optB88-vdW gives the (101) surface of FeIr3Ga2 (P4/mmm) (8.5 Å film) (remark: doubtful: it includes the strain energy of another functional's geometry) a surface energy of 2.30 J/m².

DFT (PBEsol) predicts that the (001) orthorhombic IrTaSi surface (Pnma, no. 62) (t_film = 10.9 Å) has a surface energy of 3.18 J/m².

DFT (r2SCAN) gives the (11-20) rhombohedral ReZnF6 surface (R-3, no. 148) (t_film = 12.9 Å) a surface energy of 0.79 J/m².

PET-OMAD-S (machine-learned potential) predicts that the (100) monoclinic SnIr2Sr2 surface (C2/c, no. 15) (t_film = 9.9 Å) has a surface energy of 1.18 J/m².

DFT (PBEsol) gives the (010) surface of MoSi3C4 (Cm) (6.1 Å film) a surface energy of 2.21 J/m².

DFT (PBEsol) gives the (111) antifluorite potassium polonide surface (t_film = 9.6 Å) a surface energy of 0.14 J/m².

r2SCAN+rVV10 predicts that the (110) tetragonal Cu2PdY3 surface (P4/mmm, no. 123) (t_film = 9.7 Å) has a surface energy of 1.30 J/m².

hybrid DFT (HSE06) gives the (100) surface of Cs2PdHgCl6 (I4/mmm) (14.8 Å film) a surface energy of 0.13 J/m².

DFT (PBEsol) gives the (010) orthorhombic Zr2HfN surface (Immm, no. 71) (t_film = 8.8 Å) a surface energy of 1.87 J/m².

DFT (r2SCAN) gives the (100) orthorhombic GaIrSc surface (Pnma, no. 62) (t_film = 6.3 Å) a surface energy of 1.57 J/m².

vdW-DF-cx gives the (010) monoclinic La3NPBi surface (P2_1/m, no. 11) (t_film = 4.3 Å) (remark: doubtful: it includes the strain energy of another functional's geometry) a surface energy of 0.95 J/m².

DFT (PBEsol) gives the (010) orthorhombic AuPd2Ca3 surface (Cmmm, no. 65) (t_film = 22.2 Å) a surface energy of 0.81 J/m².

optB88-vdW gives the (100) orthorhombic Ga2Co3Ge2 surface (Immm, no. 71) (t_film = 9.7 Å) (remark: doubtful: it includes the strain energy of another functional's geometry) a surface energy of 1.04 J/m².

DFT (r2SCAN) gives the (11-20) rhombohedral AlZr6O surface (R-3, no. 148) (t_film = 4.2 Å) a surface energy of 1.98 J/m².

DFT (r2SCAN) gives the (110) tetragonal CaSrO2 surface (P4/mmm, no. 123) (t_film = 22.3 Å) a surface energy of 0.61 J/m².

DFT-LDA predicts that the (101) tetragonal Tl2SeCl2Br4 surface (I4/m, no. 87) (t_film = 5.8 Å) (remark: doubtful: it includes the strain energy of another functional's geometry) has a surface energy of 0.15 J/m².